First-principles data

Formula, Space group, Case, Theory, Shear modulus μ [GPa], Modulus of elasticity in tension [GPa]
GdNiIrSi2, "I-4m2, tetragonal", -, r²SCAN, 87, 220
AuAlO3, "C2/m, monoclinic", -, r2SCAN+rVV10, 36, 93
ThCo2Sn2, "P4/nmm, tetragonal", -, r²SCAN, 31, 84
BaAgSb, "P6_3/mmc, hexagonal", -, r2SCAN+rVV10, 30, 74
Ni4BeSi, "P4/mmm, tetragonal", -, r²SCAN, 117, 299
Mo4PtB4, "P-4m2, tetragonal", -, GGA-PBE, 147, 378
VWB4, "P6/mmm, hexagonal", -, r²SCAN, 198.3, 492
TaPtSi, "P-62m, hexagonal", -, r²SCAN, 114.9, 297
TlCuHfTe3, "Cmcm, orthorhombic", -, r2SCAN+rVV10, 21, 53
MoNiSi, "P-62m, hexagonal", -, r²SCAN, 104.7, 275
FeBe5, "F-43m, cubic", no spin, r²SCAN, 116, 279
Ruddlesden–Popper LiLaTiO4, -, -, r2SCAN+rVV10, 59, 154